1. gas-phase dissociative ionization e⁻ + Se(SiMe3) → Se + SiMe3⁺ + 2 e⁻: r2SCAN-D4//ωB97X-D3(BJ) (remark: not checked against measurements) thermodynamic energy threshold E_thr at 0 K 9.73 eV
2. ScAl7N8 (Cm), S on N's site, an ordered alloy, on the 2a site with 4 Al neighbours at a mean 1.94 Å: r2SCAN with HSE06 band edges + a polaron self-interaction correction (remark: this method missed its lab check on levels) ZPL position for hole capture by a center of charge 0 4.90 eV, reorganisation energy λ for hole capture by a centre of charge 0 0.73 eV, mean phonon energy Eph for capture of a hole by the 0 charge state 77 meV, Huang–Rhys factor S (lower bound, hole capture, q = 0) 9.4, ΔEb (classical, nonradiative hole capture, q = 0) 6.02 eV, full width at half maximum of the emission band at room temperature for hole capture at charge 0 0.58 eV
3. cubic CeO₂, H interstitial: DD-RSH-CAM (remark: not checked against measurements) ZPL position for hole capture by a center of charge 0 3.36 eV, reorganisation energy λ for hole capture by a centre of charge 0 1.01 eV, mean phonon energy Eph for capture of a hole by the 0 charge state 64 meV, Huang–Rhys factor S (lower bound, hole capture, q = 0) 15.7, ΔEb (classical, nonradiative hole capture, q = 0) 1.36 eV, vertical emission energy for radiative hole capture by the 0 state 2.35 eV
4. neutral Ti atom interacting with a neutral Y atom in vacuum, minimum-energy electronic state among those found: scalar-relativistic r2SCAN highest occupied orbital eigenvalue εH at 1.2 Å -3.08 eV, highest occupied orbital eigenvalue εH at 1.3 Å -2.78 eV, highest occupied orbital eigenvalue εH at 1.4 Å -2.57 eV, highest occupied orbital eigenvalue εH at 1.5 Å -2.71 eV, highest occupied orbital eigenvalue εH at 1.6 Å -2.57 eV, highest occupied orbital eigenvalue εH at 1.8 Å -2.44 eV
5. an SnS-type monolayer of SnSe, at +2% biaxial strain, in a form with the polar displacement turned along the zigzag axis, on the polar form's lattice: r2SCAN meta-GGA (remark: not checked against measurements) ΔE vs. the polar structure 185.97 meV per 4-atom cell
6. atomic H adsorbed on the clean TiN(100) surface, 0.86 adsorbates per nm²: vdW-DF2 shortest H-Ti bond length between adsorbate and surface 1.76 angstrom
7. Al(CH3CH(CH2)CH3)F2 adsorbed on Al-terminated γ-TiAl(110): rev-vdW-DF2 nearest-neighbour distance from adsorbate Al to surface Al 2.81 angstrom, minimum adsorbate–surface Al–Ti distance 2.86 angstrom, minimum adsorbate–surface F–Al distance 1.88 angstrom, length of the Al–C bond in the adsorbed state 1.98 angstrom, C–C bond distance in the adsorbate 1.53 angstrom, length of the Al–F bond in the adsorbed state 1.86 angstrom
8. SH⁻ + SnH₃ fragmentation channel in DEA to gaseous SnH₃(SH): ωB97M-V//ωB97X-D3(BJ) (remark: not checked against measurements) thermodynamic energy threshold E_thr at 0 K 0.83 eV
9. gaseous MoCl3(NEt2)⁻, quartet, anion of: trichloro(diethylamido)molybdenum: ωB97X-D3(BJ) ∠(Cl–Mo–N)_max 125 deg
10. gas-phase reaction SiHMe3 + NH3 → SiHMe2(NH2) + CH4: transition-state theory on CCSD(T)//PBE0-D3(BJ) (remark: not checked against measurements; the barrier from the reactants' complex may be much higher) log10 of the effective first-order rate constant in s⁻¹ for 100 Pa of coreactant at 200 °C -20.9, log10 of the effective first-order rate constant in s⁻¹ for 100 Pa of coreactant at 300 °C -16.8, log10 of the effective first-order rate constant in s⁻¹ for 100 Pa of coreactant at 400 °C -13.9
11. the gas-phase dissociative ionization e⁻ + IrF5 → IrF4⁺ + F + 2 e⁻: B2GP-PLYP-D3(BJ)//ωB97X-D3(BJ) (remark: not checked against measurements; a ground state's spin is unsure) thermodynamic energy threshold E_thr at 0 K 13.83 eV
12. amorphous In-Ga-O with In:Ga = 1:1, In atom (bonded to 5 O; 2.61 Å from the defect) at interstitial H (charge -1; as a hydroxyl; nearest metals Ga at 2.4 Å, In at 2.6 Å, Ga at 2.9 Å, Ga at 3.0 Å and Ga at 3.1 Å): r2SCAN meta-GGA (remark: not checked against measurements; a learned potential made the glass; metals trap two of the electrons, and in HSE06 such forms are almost never as stable as charge +1; includes a lasting rearrangement of the glass; without the cell's charged background, about 0.2 eV higher per unit of positive charge; with the core hole its sign may differ) In 1s binding energy shift in the initial-state approximation, relative to the In mean in the pristine film 0.24 eV, In 1s BE shift (initial state only, same atom, defective minus pristine) -0.09 eV
13. Al₅W (amorphous), melt-quench model: r2SCAN on PBEsol geometries (remark: a learned potential made the glass) density of states at the Fermi energy N(EF) 0.37 states/(eV atom), energy above the P6322 crystal 0.221 eV/atom
14. gaseous MnI(CO)5, name: pentacarbonyliodomanganese: binary-encounter-Bethe (BEB) theory on Hartree-Fock orbitals with an ωB97M-V threshold (remark: not checked against measurements; its ionization threshold is unsure; Hartree-Fock's electronic state may differ from DFT's) ⟨σ_ion v⟩ for Maxwellian electrons at kT_e = 2 eV 9.9e-16 m³/s, ⟨σ_ion v⟩ for Maxwellian electrons at kT_e = 3 eV 5.8e-15 m³/s, ⟨σ_ion v⟩ for Maxwellian electrons at kT_e = 5 eV 3e-14 m³/s, ⟨σ_ion v⟩ for Maxwellian electrons at kT_e = 10 eV 1.4e-13 m³/s
15. SiO₂(101) (α-cristobalite) with a surface hydroxyl density of 4.9 nm⁻² in the form of single silanols, etch step (*O)3Si(OH) + HF(g) + MeOH(g) → (*O)3SiF + CH3OH(g) + H2O(g) (HF replacing OH, with MeOH as the proton's relay), 1.63 nm² slab cell: HSE06-D3(BJ)//r2SCAN+rVV10 (remark: not checked against measurements) pre-reaction coadsorption energy of both molecules, negative when bound -1.36 eV, reaction energy from the separated reactants to the separated products -0.32 eV, final-state energy before desorption, relative to the separated reactants -1.37 eV, total desorption energy of both volatile products 1.06 eV
16. Ge dangling bond (backed by two Si and one Ge) with added H near the interface of SiO2 on relaxed Si0.75Ge0.25(001), distance from interface 1 into the Si₀.₇₅Ge₀.₂₅: 0.9 Å: HSE06 hybrid DFT (remark: one site in one model; a lower structure may be missing; this method missed its lab check) passivation energy ΔE_pass w.r.t. molecular H₂ at EF − E_VBM = Eg/2 in Si₀.₇₅Ge₀.₂₅ (< 0 if exothermic) -0.98 eV
17. the aqueous half-reaction [RuO4] + H2O + H⁺ + e⁻ ⇌ [RuO3(OH)(H2O)]: PBE0-D3(BJ)/SMD//B3LYP-D4 with 12 explicit outer waters (remark: the method's mean absolute error on like measurements is 0.19 V; spin-contaminated) standard-state reduction potential referenced to SHE 1.32 V
18. sinoite (Si₂ON₂), substitutional Pd impurity at the Si site: r2SCAN with HSE06 band edges (remark: such peaks were too low in GaN) vertical emission energy for radiative hole capture by the -2 state 3.09 eV
19. amorphous Si3N4 with 4.3 NH2 and 4.3 NH per nm², reaction AcOH → OAc* + H* (by O-H scission, opening one of the surface's Si-N bonds; AcOH = acetic acid), 1.16 nm² cell: HSE06-D3(BJ)//r2SCAN+rVV10 (remark: not checked against measurements; its edge-sharing tetrahedra may be unusually reactive; one patch of a glass that a learned potential made; the slab has a lower form) ΔE, separated reactants → adsorbed products -1.16 eV
20. gas-phase dissociative electron attachment e⁻ + InMe2(PH3) → InMe2⁻ + PH3: r2SCAN-D4//ωB97X-D3(BJ) (remark: not checked against measurements) thermodynamic energy threshold E_thr at 0 K -0.89 eV
21. elementary step Al(CH₃)₃* + RuCl₄* → Al(CH₃)₃Cl* + RuCl₃* on Al-terminated RuAl(100): rev-vdW-DF2 (remark: this method missed its lab check; close to its periodic image, so may depend on the cell's size; further bonds break past the saddle) activation barrier with respect to the separately adsorbed reactants 0.60 eV
22. fragmentation of a free SeCl molecule into Se⁺ + Cl⁻ by inelastic electron scattering: B2GP-PLYP-D3(BJ)//ωB97X-D3(BJ) (remark: not checked against measurements) thermodynamic energy threshold E_thr at 0 K 8.73 eV
23. a single P adatom on bare InP(110): r2SCAN+rVV10 (remark: not checked against measurements) ΔE_ads from the free atom (negative = exothermic) -2.334 eV
24. InGaZnO4 (P2/m), N on O's site next to a vacancy of O, with its cations ordered, on the O site with 2 Ga + 2 Zn neighbours at a mean 1.99 Å and the O site with 2 Ga + 2 Zn neighbours at a mean 1.99 Å, net spin 1 μB at charge +2 and 0 μB at charge +1, in a metastable form at charge +2: HISS + one-dimensional multiphonon theory with HSE06 coupling (remark: the pair isn't bound at some charges; other routes probably dominate; depends on where the coupling is taken; such values missed their lab check badly, and real capture can be far faster) direct nonradiative multiphonon electron capture cross section at room temperature, initial charge state +2 2.9e-22 cm²
25. Si dangling bond (backed by three Si) near the interface of HfO2/nitrided SiO2 on Si(001), d = 0.5 Å into Si, interface 4: lower Si(001)/SiO₂: HSE06 hybrid DFT (remark: one site in one model; this method failed its lab check) ε(0/-1) − E_VBM, Si 0.92 eV, (0/-1) charge transition level below the CBM of Si 0.20 eV, 0/-1 trap level above the valence band edge of amorphous HfO₂ 4.06 eV, trap depth below the conduction band of amorphous HfO₂, 0/-1 transition 1.50 eV, 0/-1 trap level above the valence band edge of amorphous SiO₂ 4.88 eV, trap depth below the conduction band of amorphous SiO₂, 0/-1 transition 2.60 eV
26. polar orthorhombic (Pca21) Hf0.5Zr0.5O2 with Al on 6.25% of the cation sites, Ce on 3.12% of the cation sites and compensating vacancies on 1.56% of the O sites, stress-free, one quasi-random Zr15Hf14Al2CeO63 cell: HSE06 on r2SCAN+rVV10 geometries (remark: not checked against measurements) calculated Eg (counting any defect levels) 3.48 eV
27. the gas-phase dissociative ionization e⁻ + TaO2F → TaO2⁺ + F + 2 e⁻: CCSD(T)//ωB97X-D3(BJ) (remark: not checked against measurements) thermodynamic energy threshold E_thr at 0 K 14.50 eV
28. layered hexagonal GaN (constrained planar) with 41.7% of the cations replaced by Sc in complete columns along the c axis, Ga₂₈Sc₂₀N₄₈ cell at its equilibrium lattice parameters: r2SCAN+rVV10 mean Bader charge on Ga atoms 1.66 e, mean Bader charge on Sc atoms 1.90 e, mean Bader charge on N atoms -1.76 e
29. pristine α-Al₂O₃(0001), C atom (bonded to 2 H and 2 C; one of 2 alike) of intact adsorbed Ru(EtCp)2, adsorbate coverage of 0.73 per nm²: HSE06 ΔSCF on r2SCAN+rVV10 geometries (remark: its lab check passed, but had no case like this) carbon 1s ionisation energy referred to the adsorbate-free surface's vacuum level after calibration against a single measured line 290.44 eV
30. an O vacancy near the interface of amorphous HfO2 on amorphous In3GaZn2O8, 2.0 Å into the amorphous HfO2 from interface 1, at a site bonded to 2 Hf + 1 Zn: HSE06 hybrid DFT (remark: one site in one model) total spin magnetic moment (q = 0) 0.00 μ_B, minimum Zn-Hf distance across the vacancy (q = 0) 3.68 angstrom
31. sublimation Ga2(OtBu)2(Me)2Cl2(s) → Ga2(OtBu)2(Me)2Cl2(g), 2 formula units per primitive cell of the P21/c molecular crystal: r2SCAN+rVV10//rev-vdW-DF2 (remark: the same calculation in rev-vdW-DF2 missed its lab check on differences between like compounds) sublimation energy excluding zero-point and thermal contributions 105.7 kJ/mol, ΔH_subl at 298 K (est., static energy less 2RT) 100.7 kJ/mol
32. WSe₂ (3 ML, layer sequence AbA BcB CbC), atomic planes listed from the bottom, A/B/C for anions and a/b/c for cations: DFT-LDA (remark: not checked against measurements) average electrostatic potential at the atoms of layer 2 relative to those of layer 1 (layers numbered from the bottom) -50.2 mV, average electrostatic potential at the atoms of layer 3 relative to those of layer 2 (layers numbered from the bottom) -14.5 mV